Simulation summary

When cubic C7 Sn1 (space group P4̄3m) is calculated with r²SCAN, the ΔHf is 1.4 eV per atom.

When tetragonal Al3 Cu3 Se8 Si1 (space group P4̄) is calculated with r²SCAN, the mean atomic volume is 22 Å^3/atom.

We ran HSE06 on cubic Al1 Co1 Pt1 Zr1 (space group F4̄3m) (remark: not the ground state) and found that its ΔHf is -1.1 eV per atom.

We ran PBEsol on stannite CuZn₂GaS₄ (remark: without LO-TO splitting) and found that its highest Γ-point phonon frequency is 352 1/cm.